Calculated properties

| formula | space group | system | theory | remark | unit-cell edge length a [angstrom] | cell length c [angstrom] | density ρ [g/cm3] | avg. NN distance rNN [angstrom] | smallest first-neighbour distance of manganese [angstrom] | distance from manganese to the furthest atom in its first coordination sphere [angstrom] |
|---|---|---|---|---|---|---|---|---|---|---|
| CoMn3Ni4 | P4/mmm, #123 | +0.8% uniaxial deformation along [110] | PBEsol | not the ground state | 2.430 | 14.26 | 9.048 | 2.430 | 2.430 | 2.487 |